At the PET-OMAD-S (machine-learned potential) level, trigonal Ta2Cr3C2N3 (P3m1) (biaxial ε∥ = -2.25%, (0001) plane) shows a volume of 9 A^3/atom. According to B3LYP, rhombohedral AuNCO (R-3) has a calculated Eg of 3.3 eV. At the DFT-HSE06 level, InAu2Sb (P-1) (remark: doubtful: it includes the strain energy of another functional's geometry) shows a ΔE vs. Pm order of -1.021 meV atom⁻¹. According to MACE-MPA-0 (machine-learned potential), tetragonal CrNi6Pb (P4/mmm) has a bulk modulus K of 162 GPa. At the DFT-r2SCAN level, N3Cl (Cmc21) (at 1 GPa) shows a calculated direct gap Eg,dir of 2.627 eV. According to DFT-HSE06, cubic TaRuFeIn (F-43m) (remark: without LO-TO splitting) has a highest-frequency Γ mode without LO–TO splitting of 260 cm-1. According to optB88-vdW, tetragonal Ti4P5 (I4/m) has a DOS near EF (about ±0.2 eV) of 0.412 states/eV per atom. According to DFT-HSE06, RePtSe2Te2 (P-3m1) (remark: doubtful: it includes the strain energy of another functional's geometry) has a ΔEf of -0.1 eV/atom. At the DFT-PBEsol level, MnCo2InN (P4/mmm) (-1.6% uniaxial strain along [001]) shows a cell length a of 3.845 Å, a c lattice constant of 3.739 Å, a density of 9.058 g/cc, an average nearest-neighbor distance ⟨dNN⟩ of 2.053 Å, a min. N–1NN distance of 1.870 Å and a largest N–ligand distance in the first coordination shell of 1.923 Å. At the DFT-r2SCAN level, orthorhombic MgHf4N5 (Immm) shows a volume of 11 A^3/atom. At the rev-vdW-DF2 level, orthorhombic Pt2Se3 (Cmcm) (remark: doubtful) shows a n at 589 nm of 3.477. According to PET-MAD-S 1.6 (machine-learned potential), monoclinic LiAgPb2S3 (Cm) has a Voigt–Reuss–Hill shear modulus of 14.35 GPa, an E_Hill of 36.81 GPa, an isotropic Poisson ratio (VRH) of 0.282, a vL (polycrystal) of 2.787 km s⁻¹, a vt (polycrystal) of 1.534 km s⁻¹ and a θD from elastic constants of 175.7 K. According to DFT-r2SCAN, Nb3W6Mo2 (C2/m) (on the lattice of V3W6Mo2) has an average nearest-neighbor distance ⟨dNN⟩ of 2.681 Å and an average Nb-site bond length (8 nearest neighbors) of 2.701 Å. According to DFT-r2SCAN, Ta8Mo (I4/mmm) (remark: without LO-TO splitting) has a highest-frequency Γ mode without LO–TO splitting of 186 cm-1. At the DFT (LDA) level, monoclinic WMo2S2Se4 (Cm) shows a calculated direct gap Eg,dir of 1.243 eV. According to optB88-vdW, C6H5IN2 (P-1) (remark: doubtful: it includes the strain energy of another functional's geometry) has a ΔEf of 0.0 eV/atom. According to r2SCAN+rVV10, 8H-silicon carbide has a lowest photon energy hν with α ≥ 10 μm⁻¹ of 5.047 eV, a R at 589 nm of 20.45 %, a n at 589 nm of 2.651, a 589 nm extinction coefficient of 0.000, a n at 193 nm of 3.962 and a 193 nm extinction coefficient of 1.096. As measured, SiC (moissanite, P63mc) has a refractive index of 2.69 (single crystal). At the PBEsol+DMFT level, monoclinic VPtSe4 (C2/m) shows a maximum long-time d-shell magnetic moment in the paramagnetic phase of 1.481 Bohr magnetons, a largest unscreened (instantaneous) d-shell local moment of 2.237 Bohr magnetons and an effective mass enhancement of 2.765. According to DFT-PBEsol, Li7TaO6 (R3) (+1.5% shear strain between [11-20] and [1-100]) has a hole effective mass mh* harmonically averaged over directions of 1.147 m₀, a strain energy Es of 0.326 meV atom⁻¹ and a shear stress of 0.759 GPa. At the DFT (LDA) level, tetragonal Y2AsBi (P4/mmm) shows a DOS near EF (about ±0.2 eV) of 0.119 states/eV per atom. At the DFT-HSE06 level, orthorhombic BeCu2SnSe4 (Aem2) (remark: doubtful: it includes the strain energy of another functional's geometry) shows a ΔEf of -0.4 eV/atom. At the LAK level, tetragonal SrCu2Se4 (I41/a) (remark: doubtful: it includes the strain energy of another functional's geometry) shows a ΔEf of -0.7 eV/atom. According to DFT-HSE06, orthorhombic PtPd4Cu3 (Pmmm) (in the unit cell of PtAu4Cu3) has a DOS near EF (about ±0.2 eV) of 0.563 states/eV per atom. At the N12 level, orthorhombic ScNiAl2 (Cmcm) (uniaxial strain ∥ [100]: +1.2%) shows a R at 589 nm of 55.43 %, a n at 589 nm of 2.828, a 589 nm extinction coefficient of 3.275, a n at 193 nm of 1.088 and a 193 nm extinction coefficient of 2.415. According to SevenNet-l3i5 (machine-learned potential), AcAgTeO6 (P312) (remark: without LO-TO splitting) has a highest-frequency Γ mode without LO–TO splitting of 616 cm-1. According to MACE-MPA-0 (machine-learned potential), Nb4W2CoAl (R-3m) has a Voigt–Reuss–Hill shear modulus of 59.58 GPa, an E_Hill of 163.0 GPa, a C11 of 297.8 GPa, a C12 of 170.0 GPa, a C13 of 155.1 GPa and a C33 of 296.5 GPa. According to r2SCAN+D3(BJ), C15H10O2 (P-1) (remark: doubtful: the cell isn't fully relaxed) has a hole effective mass mh* harmonically averaged over directions of 2.321 m₀. At the MACE-MPA-0 (machine-learned potential) level, monoclinic Al8PAs3Sb4 (C2) (+1.5% [010] uniaxial strain, lateral dimensions fixed) shows a strain energy Es of 1.596 meV atom⁻¹ and a uniaxial stress (tension positive) of 1.322 GPa. At the EAM (force field) level, W2Pd2AgAu (Imma) shows a volume of 17 A^3/atom. At the PET-OMAD-S (machine-learned potential) level, rhombohedral Pt2Sn5 (R-3m) shows a bulk modulus K of 82 GPa. According to r2SCAN+D3(BJ), triclinic C8H6N2O2Se4 (P-1) (biaxial ε∥ = +0.8%, (100) plane) has a b of 6.043 Å, a c lattice constant of 10.72 Å, a density of 2.735 g/cc, an average nearest-neighbor distance ⟨dNN⟩ of 1.320 Å, a min. N–1NN distance of 1.359 Å and a largest N–ligand distance in the first coordination shell of 1.456 Å. At the DFT-HSE06 level, rhombohedral CdIn2SiO6 (R3) (R3-ordered, unlike-pair fraction 65%) shows a density of 7.036 g/cc and an average nearest-neighbor distance ⟨dNN⟩ of 1.910 Å.